Calculated properties

CaPtFeSi₂ [No. 119] was studied in r²SCAN, where its crystal density equals 7.179 g/cm^3, its mean NN distance equals 2.506 Å, its length of lattice vector a equals 4.011 Å, its unit-cell parameter c equals 9.984 Å and its average distance from the Fe site to its 4 nearest neighbors equals 2.356 Å. HfZrCdAg [No. 99] was studied in HSE, where its average DOS within approximately ±0.2 eV of the Fermi level equals 0.292 states/eV per atom and its average Fermi velocity equals 6.209 10⁵ m/s. BaAu₂SiTe₄ [No. 23] was studied in r²SCAN, where its V/N equals 33.7 Å³/atom. Be2Si [Fm-3m] was studied in HSE, where its ΔEf equals 0.25 eV per atom. Within GGA-PBEsol, Cr₂FePd₂ [No. 63] is found to have an average DOS within approximately ±0.4 eV of the Fermi level of 0.996 states/eV per atom, a spin polarization near the Fermi level of -3.24 %, a shear modulus (VRH average) of 62.36 GPa, a Young's modulus (Voigt–Reuss–Hill average) of 169.5 GPa, a highest Gamma-point phonon wavenumber of the calculated cell of 319.9 1/cm and a max. atomic spin moment ms of 2.481 μB. Within r²SCAN, ordered BeZn₀.₅Hg₀.₅S₂ [No. 111] ((001) plane strained biaxially by +1%) is found to have a static k value of 10.2. Ga₅N₂As₃ [No. 119] was studied in PBEsol0, where its calculated direct gap Eg,dir equals 1.395 eV. Within Stillinger-Weber (force field), Zn3S2Te [I-4m2] (remark: without LO-TO splitting) is found to have a highest optical phonon frequency at Γ of 442 1/cm. Si3C [R-3m] was studied in LDA, where its average DOS within approximately ±0.2 eV of the Fermi level equals 0.184 states/eV per atom. Within HSE, NiAu₃Al₈ [No. 221] is found to have a ΔEf of -0.47 eV per atom. CsMgAuSe₂ [No. 67] was studied in GGA-PBEsol, where its calculated band gap Eg equals 2.03 eV. ordered Hf₀.₅Ti₂.₅WZn₂ [No. 139] was studied in r²SCAN (remark: without LO-TO splitting), where its highest optical phonon frequency at Γ equals 276 1/cm. Pd₅PtCu₂ [No. 139] was studied in HSE, where its ΔEf equals -0.14 eV per atom. Within vdW-DF3-opt2, NbAs [I41md] (+2% biaxial strain in the (110) plane) is found to have an energy relative to the unstrained structure of 15.56 meV/atom and an average in-plane stress (tensile positive) of 7.117 GPa. AgTeF₆ [No. 225] was studied in optB88-vdW, where its average DOS within approximately ±0.2 eV of the Fermi level equals 0.161 states/eV per atom. Within r2SCAN+SOC, ZrTa2Si2 [P4/mbm] is found to have an average DOS within approximately ±0.2 eV of the Fermi level of 0.214 states/eV per atom. Within LDA, Zr₃Ga [No. 59] is found to have a ΔEf of -0.32 eV per atom. Au₃AgBi₂ [No. 139] was studied in r²SCAN, where its average DOS within approximately ±0.2 eV of the Fermi level equals 0.411 states/eV per atom. HgZnS2 [Pna21] was studied in r2SCAN+rVV10, where its electron band mass equals 0.12 m_0. Sc₆Bi₂SbS₃ [No. 12] was studied in HSE, where its average DOS within approximately ±0.4 eV of the Fermi level equals 0.379 states/eV per atom. Within MS1, TiTaNbIr [No. 216] is found to have a ΔEf of -0.52 eV per atom. Within LDA, TiV₄W [No. 216] is found to have a calculated band gap Eg of 0.00 eV. Within r²SCAN, ordered K₁.₅Li₀.₅O [No. 72] is found to have an electron band mass of 0.44 m_0. InGa₂Sb₂P [No. 36] was studied in GGA-PBEsol, where its V/N equals 27.2 Å³/atom.